Calculations on MgPt7Sb2 (I4/mmm) with r2SCAN yield a DOS(EF) of 0.44 per eV per atom.

With r2SCAN+rVV10, we obtain for wurtzite indium phosphide (P6_3mc) an EFG Vzz (In) of 0.30 ×10²¹ V/m², a η of the EFG at In of 0.00, an In NQCC (absolute value) of 5.65 MHz, an In NQR frequency ν_NQR (highest line) of 0.942 MHz, an EFG Vzz (P) of 0.30 ×10²¹ V/m² and a η of the EFG at P of 0.00.

With r2SCAN, we obtain for CaLa2Ru (R-3m) an average Bader volume of Ca of 46.3 Å3, an average Bader volume of La of 33.9 Å3 and an average Bader volume of Ru of 30.2 Å3.

Calculations on Na6HfO5 (I4mm) with r2SCAN yield a cohesive energy with SOC of 4.31 eV/atom.

With r2SCAN, we obtain for Sc2CoCuGa4 (Amm2) a shortest Co–Ga bond length of 2.43 Å, a shortest Cu–Ga bond length of 2.47 Å, a shortest Sc–Co bond length of 2.68 Å and a shortest Sc–Cu bond length of 2.73 Å.

With r2SCAN+rVV10, we obtain for CoPd2Te6 (P-31m) an imaginary dielectric function ε2 (interband only) at 0.5 eV of 72, an imaginary dielectric function ε2 (interband only) at 0.75 eV of 50, an imaginary dielectric function ε2 (interband only) at 1 eV of 39, an imaginary dielectric function ε2 (interband only) at 1.25 eV of 37, an imaginary dielectric function ε2 (interband only) at 1.5 eV of 30 and an imaginary dielectric function ε2 (interband only) at 2 eV of 21.

With r2SCAN+rVV10 shifted to the HSE06 gap, we obtain for BaZn2As2 (Fddd) a calculated onset–gap separation (E_onset − E_gap) of 0.92 eV, a direct optical absorption onset E_onset at 10 μm⁻¹ of 1.98 eV, an α_dir(589 nm) of 19 per μm and a theoretical maximum power conversion efficiency of a 0.5 μm thick solar cell from direct absorption of 13.7 %.

Calculations on scandium monotelluride (P-6m2) with r2SCAN+rVV10 yield an average Bader volume of Sc of 13.7 Å3 and an average Bader volume of Te of 36.9 Å3.

Calculations on jarosite-type NaV3(SO4)2(OH)6 with r2SCAN+U yield an E_f of -1.80 eV/atom.

With r2SCAN shifted to the HSE06 gap + SOC, we obtain for Li2CaPuO6 (R-3) a zero-frequency electronic refractive index of 2.21, a high-frequency relative permittivity of 4.88, a refractive index at 589 nm of 2.94, an optical birefringence (λ → ∞) of 0.221, a birefringence at a wavelength of 589 nm of 0.896 and a direct optical absorption onset E_onset at 1 μm⁻¹ of 2.24 eV.

Calculations on Ba2PtIrN2 (Pmmm) with r2SCAN yield an imaginary dielectric function ε2 (interband only) at 3 eV of 5.8 and an imaginary dielectric function ε2 (interband only) at 5 eV of 4.1.

Calculations on VW4Ir5 (P4/mmm) with r2SCAN yield a net magnetization of 0.00 μB per atom.

With r2SCAN, we obtain for MnSiON (Pca2_1) a Fermi-level DOS projected onto Mn 3d orbitals (per eV per Mn atom) of 0.045, a Fermi-level DOS projected onto Si 3p orbitals (per eV per Si atom) of 0.026, a Fermi-level DOS projected onto O 2p orbitals (per eV per O atom) of 0.010 and a Fermi-level DOS projected onto N 2p orbitals (per eV per N atom) of 0.030.

Calculations on Sr2Mg2In3 (Cmcm) with r2SCAN yield a NN In–In separation of 2.81 Å, a shortest Mg–In bond length of 2.97 Å and a shortest Sr–In bond length of 3.46 Å.

Calculations on HfTi3Bi2As2 (P3m1) with r2SCAN yield a volume-normalised absorption cross-section of a small spherical particle in water over 400–700 nm of 11 μm²/μm³ and a volume-normalised absorption cross-section of a small spherical particle in water over 700–1350 nm of 5.5 μm²/μm³.

Calculations on Zr2PdPtCu2Al2 (P-4m2) with r2SCAN yield a CIE L* of 72, a CIELAB a* (+ red, − green) of 1, a CIELAB b* (+ yellow, − blue) of 2 and a C*ab of 2.

Calculations on TbNi(SO4)(OH)3 (P212121) with HSE06 (remark: 4f levels left out) yield a calculated energy gap of 5.40 eV.

Calculations on Cs2ZnS2 (Ibam) with r2SCAN+rVV10 yield an energy spacing of the two uppermost valence bands of 0.01 eV.

Calculations on Ba5IrAg (C2/c) with r2SCAN yield a V/N of 51.1 Å³/atom.

With r2SCAN, we obtain for Y2IrCu (P4/mmm) a DOS(EF) of 0.58 per eV per atom.

With r2SCAN+rVV10 shifted to the HSE06 gap, we obtain for ordered CsI0.75Br0.25 (Cmmm) a refractive index na at 589 nm of 1.72, a n (E ∥ b, λ = 589 nm) of 1.71 and a n (E ∥ c, λ = 589 nm) of 1.71.

Calculations on Ba8AuGa2 (C2/m) with r2SCAN yield an E_f of -0.32 eV/atom.

Calculations on BaAu2AsSe4 (I222) with r2SCAN+rVV10 yield a C44 of 0.7 GPa, a C55 of 10.4 GPa and a C66 of 14.2 GPa.

Calculations on NbRh (Pmma) with r2SCAN yield a real relative permittivity (n² − k²) at 633 nm of -0.51 and an imaginary part of the dielectric constant at a wavelength of 633 nm of 27.

Calculations on Nb3Ru (Cmcm) with r2SCAN yield a (ρλ)_max (worst transport axis) of 11.0 ×10⁻¹⁶ Ω m².

With r2SCAN, we obtain for Mg2NbPt9 (P4/mmm) a free-carrier plasma energy without interband screening of 4.11 eV, a minimum Drude plasma frequency over polarization directions of 3.58 eV, a solar absorptance of an opaque sample of 37 %, a light transmittance τv of a 10 nm layer of 11 %, a hyperbolic window width of 0.00 eV and a mean imaginary part of the interband dielectric function from 800 to 2500 nm of 37.

Calculations on C4H8Cl3MnN (Cmc2_1) with r2SCAN+rVV10 shifted to the HSE06 gap yield a refractive index na at 589 nm of 1.64, a n (E ∥ b, λ = 589 nm) of 1.68 and a n (E ∥ c, λ = 589 nm) of 1.76.

Calculations on the 121Sb Mössbauer spectrum of Ba6RhSb2 (P-62m) with r2SCAN+rVV10 yield a Sb isomer shift relative to InSb of 1.20 mm/s, a Sb quadrupole coupling constant of 1.03 mm/s, an EFG Vzz (Sb) of -2.35 ×10²¹ V/m² and a η of the EFG at Sb of 0.00.

Experiment gives Tl2CoF4 (I4/mmm) a Néel temperature of 130 K. With r2SCAN+U, we obtain for Tl2CoF4 (C2/m) a Néel temperature TN of 54 K, a mean-field transition temperature TMF of 121 K and a paramagnetic Curie temperature θp of -125 K.

Calculations on RaSi(PO4)2 (C2/m) with r2SCAN yield an energy spacing of the two uppermost valence bands of 0.26 eV.

Calculations on TaNb2Ga (P4/mmm) with r2SCAN yield an EFG Vzz (Ta) of 6.54 ×10²¹ V/m², a η of the EFG at Ta of 0.00, a Ta NQCC (absolute value) of 502 MHz, a Ta NQR frequency ν_NQR (highest line) of 108 MHz, an EFG Vzz (Nb) of 2.41 ×10²¹ V/m² and a η of the EFG at Nb of 0.00.

With r2SCAN, we obtain for the 119Sn Mössbauer parameters of ZnMnSnO4 (P4_122) an isomer shift at Sn nuclei (CaSnO3 or SnO2 standard) of 0.25 mm/s, a tin quadrupole splitting Δ of 0.40 mm/s, an EFG Vzz (Sn) of -4.50 ×10²¹ V/m² and a η of the EFG at Sn of 0.67.